{"compound": "As4 Fe3 Ni1", "space_group": "Pm", "system": "at the lattice parameters of Fe3NiP4", "method": "DFT (LDA)", "density of states N(E) averaged over approximately E_F ± 0.2 eV [states/eV per atom]": 0.357}
{"compound": "Ag1 Mo1", "space_group": "Cmmm", "system": "sheared by +1.5% between the [010] and [100] axes", "method": "DFT-PBEsol", "density of states N(E) averaged over approximately E_F ± 0.2 eV [states/eV per atom]": 0.672, "average Fermi velocity [10⁵ m/s]": 5.647, "energy relative to the unstrained structure [meV per atom]": 1.563, "shear stress [GPa]": 2.089}
{"compound": "Mo5 W2", "space_group": "C2/m", "system": "at 5 gigapascals", "method": "DFT-PBEsol", "density of states N(E) averaged over approximately E_F ± 0.2 eV [states/eV per atom]": 0.560}
{"compound": "ordered SrGa1.5Al2.5", "space_group": "P2", "system": "-3.6% axial strain along [001] at fixed cross-section", "method": "TPSS", "density of states N(E) averaged over approximately E_F ± 0.2 eV [states/eV per atom]": 0.218}
{"compound": "C2 Cr1 Hf3 N2", "space_group": "P4mm", "method": "DFT-PBE", "density of states N(E) averaged over approximately E_F ± 0.2 eV [states/eV per atom]": 0.236, "electron spin polarization in an energy window around E_F [%]": 19.59, "maximum site-projected spin moment [Bohr magnetons]": 2.699}
{"compound": "La1 O6 Ti2 Y1", "space_group": "Fm-3m", "method": "DFT (r2SCAN)", "density of states N(E) averaged over approximately E_F ± 0.2 eV [states/eV per atom]": 0.393}
{"compound": "Ge1 Ni1 Ru3 Si3", "space_group": "Pm", "system": "at the lattice parameters of Pt3NiGeSi3", "method": "revTPSS", "density of states N(E) averaged over approximately E_F ± 0.2 eV [states/eV per atom]": 0.749}
{"compound": "C1 Hf3 N3 Zr1", "space_group": "R3m", "system": "+1% axial strain along [0001] at fixed cross-section", "method": "DFT (LDA)", "density of states N(E) averaged over approximately E_F ± 0.2 eV [states/eV per atom]": 0.276, "energy relative to the unstrained structure [meV per atom]": 1.765, "applied uniaxial stress (σ > 0 for tension) [GPa]": 4.780}
{"compound": "Al2 As2 Ga1 P1", "space_group": "Immm", "system": "at 2 gigapascals", "method": "DFT-PBE", "density of states N(E) averaged over approximately E_F ± 0.2 eV [states/eV per atom]": 0.386}
{"compound": "Co2Pd", "space_group": "P-3m1", "system": "-1.5% uniaxial strain along [0001]", "method": "DFT-PBE", "density of states N(E) averaged over approximately E_F ± 0.2 eV [states/eV per atom]": 0.899, "average Fermi velocity [10⁵ m/s]": 3.613, "electron spin polarization in an energy window around E_F [%]": -64.06, "maximum site-projected spin moment [Bohr magnetons]": 1.800, "energy relative to the unstrained structure [meV per atom]": 2.796, "applied uniaxial stress (σ > 0 for tension) [GPa]": -4.529}
{"compound": "C4 Co1 Sc3", "space_group": "Immm", "system": "(001) in-plane biaxial strain of +3%", "method": "DFT-PBEsol", "density of states N(E) averaged over approximately E_F ± 0.2 eV [states/eV per atom]": 0.432, "energy relative to the unstrained structure [meV per atom]": 23.72, "average in-plane stress (tensile positive) [GPa]": 11.20}
{"compound": "Ag3 Bi1", "space_group": "Pmm2", "method": "DFT-PBEsol", "density of states N(E) averaged over approximately E_F ± 0.2 eV [states/eV per atom]": 0.280, "average Fermi velocity [10⁵ m/s]": 10.03}
{"compound": "FeB-type HfSi", "method": "DFT-PBE", "density of states N(E) averaged over approximately E_F ± 0.2 eV [states/eV per atom]": 0.215}
{"compound": "Co4 Fe5 Ni1", "space_group": "Cmmm", "system": "(001) in-plane biaxial strain of +1.6%", "method": "RPBE", "density of states N(E) averaged over approximately E_F ± 0.2 eV [states/eV per atom]": 0.894, "electron spin polarization in an energy window around E_F [%]": -70.07, "maximum site-projected spin moment [Bohr magnetons]": 2.781}
{"compound": "VGe2Bi", "space_group": "R3m", "method": "DFT (LDA)", "density of states N(E) averaged over approximately E_F ± 0.2 eV [states/eV per atom]": 0.802, "average Fermi velocity [10⁵ m/s]": 2.381, "electron spin polarization in an energy window around E_F [%]": 16.75, "maximum site-projected spin moment [Bohr magnetons]": 1.013}
{"compound": "TiPdSi4", "space_group": "F222", "system": "at 20 GPa", "method": "LDA (VWN)", "density of states N(E) averaged over approximately E_F ± 0.2 eV [states/eV per atom]": 0.539}